DFT results

optB86b-vdW gives ThSiI [P-3m1] a crystallographic density Dx of 7.30 g/cm³, a formation energy ΔEcp relative to the most competing phases of -52 meV/atom and a DOS at EF of 0.31 per eV per atom. DFT-r2SCAN predicts that Y2Pt2Pb [P4/mbm] has a crystallographic density Dx of 11.45 g/cm³, a formation energy ΔEcp relative to the most competing phases of -19 meV/atom, a cohesive energy of the solid of 5.62 eV atom⁻¹ and a DOS at EF of 0.45 per eV per atom. r2SCAN+rVV10 gives C5H2NBrCl4 [P1] a crystallographic density Dx of 2.13 g/cm³, a formation energy ΔEcp relative to the most competing phases of 229 meV/atom and a cohesive energy of the solid of 4.26 eV atom⁻¹. DFT-r2SCAN predicts that K2RuSbO6 [P23] has a crystallographic density Dx of 4.53 g/cm³, a formation energy ΔEcp relative to the most competing phases of 20 meV/atom and a cohesive energy of the solid of 4.32 eV atom⁻¹. DFT-r2SCAN gives KHgAs [P63/mmc] a crystallographic density Dx of 5.83 g/cm³, a formation energy ΔEcp relative to the most competing phases of -43 meV/atom, a cohesive energy of the solid of 1.85 eV atom⁻¹ and a DOS at EF of 0.03 per eV per atom. DFT-r2SCAN predicts that HfZrO2F4 [C2] (spin-unpolarized) has a crystallographic density Dx of 6.07 g/cm³ and a cohesive energy of the solid of 6.58 eV atom⁻¹. DFT-PBE predicts that PtPb2 [I4/mmm] has a crystallographic density Dx of 12.98 g/cm³, a formation energy ΔEcp relative to the most competing phases of 70 meV/atom, a cohesive energy of the solid of 3.91 eV atom⁻¹ and a DOS at EF of 0.64 per eV per atom. r2SCAN+rVV10 gives AgNiBr3 [R-3] a crystallographic density Dx of 5.70 g/cm³, a formation energy ΔEcp relative to the most competing phases of 47 meV/atom and a cohesive energy of the solid of 3.05 eV atom⁻¹. DFT-r2SCAN predicts that Na4Bi2HgO8 [P2] has a crystallographic density Dx of 6.53 g/cm³, a formation energy ΔEcp relative to the most competing phases of 30 meV/atom and a cohesive energy of the solid of 3.40 eV atom⁻¹. DFT-PBE predicts that lanthanum orthoborate [R-3c] has a crystallographic density Dx of 4.62 g/cm³, a formation energy ΔEcp relative to the most competing phases of 35 meV/atom and a cohesive energy of the solid of 7.02 eV atom⁻¹. Experiment gives LaBO3 (high-temperature monoclinic, P21/m) a density of 5.12 g/cm³ (X-ray density). DFT-r2SCAN predicts that palladium triphosphide [Im-3] has a crystallographic density Dx of 4.84 g/cm³, a formation energy ΔEcp relative to the most competing phases of 81 meV/atom, a cohesive energy of the solid of 3.86 eV atom⁻¹ and a DOS at EF of 0.48 per eV per atom. When it is measured, the density is 5.787 g/cm³ (x-ray). DFT-r2SCAN gives NaBiSnS4 [P4122] a crystallographic density Dx of 4.39 g/cm³, a formation energy ΔEcp relative to the most competing phases of 23 meV/atom and a cohesive energy of the solid of 3.32 eV atom⁻¹. r2SCAN+U gives CaFe2O4 [R-3] a crystallographic density Dx of 3.42 g/cm³ and a formation energy ΔEcp relative to the most competing phases of 58 meV/atom. In experiments on CaFe2O4 (Pnma), the density is 4.81 g/cm³. DFT-r2SCAN gives lithium zinc antimonide [F-43m] a crystallographic density Dx of 5.05 g/cm³, a formation energy ΔEcp relative to the most competing phases of 6 meV/atom and a cohesive energy of the solid of 2.31 eV atom⁻¹. Experiment gives LiZnSb (GaGeLi type, P63mc) a density of 5.222 g/cm³. r2SCAN+D4 gives boron fluoride oxide [Pmn21] a crystallographic density Dx of 2.91 g/cm³. DFT-r2SCAN predicts that YCrSe3 [Pnma] has a crystallographic density Dx of 5.69 g/cm³, a formation energy ΔEcp relative to the most competing phases of 44 meV/atom and a cohesive energy of the solid of 4.51 eV atom⁻¹.